Task: estimate the EAM (force field) result for NiPt2Cu3 in Pmmm (remark: without LO-TO splitting).
Answer: highest zone-center phonon 264 cm⁻¹

Task: estimate the HSE06 hybrid DFT result for Ca3Ag2Al in P4/mmm, tetragonal (remark: without LO-TO splitting).
Answer: highest zone-center phonon 212 cm⁻¹